{"formula": "Ti", "sg": "P63/mmc", "case": "open step along [1-100] on the (0001) surface, unreconstructed, one layer high", "xc": "r²SCAN+rVV10 on rescaled PBEsol geometries", "remark": "not checked against measurements; run without spin, though a magnetic state lies lower; fitted to a few narrow terraces", "inverse-square step repulsion constant A (A/w² contribution to the step energy per length at separation w) [meV Å]": 414}
{"formula": "CoSi2", "case": "A-type step on the (111) surface, Fm-3m fluorite type, unreconstructed surface, step height of one layer", "xc": "RPBE on rescaled PBEsol geometries", "remark": "not checked against measurements; not resolved from the numerical error", "inverse-square step repulsion constant A (A/w² contribution to the step energy per length at separation w) [meV Å]": 466}
{"formula": "W", "sg": "Im-3m", "case": "[-111] step on the (211) surface, not reconstructed, height of one monolayer", "xc": "RPBE on rescaled PBEsol geometries", "remark": "not checked against measurements; not converged with the slab's thickness or the k-mesh; not resolved from the numerical error", "inverse-square step repulsion constant A (A/w² contribution to the step energy per length at separation w) [meV Å]": -465}
{"formula": "Cu", "sg": "Fm-3m", "case": "step along [1-12] on the (110) surface, unreconstructed, one layer high", "xc": "RPBE on rescaled PBEsol geometries", "remark": "not checked against measurements; not resolved from the numerical error", "inverse-square step repulsion constant A (A/w² contribution to the step energy per length at separation w) [meV Å]": -15}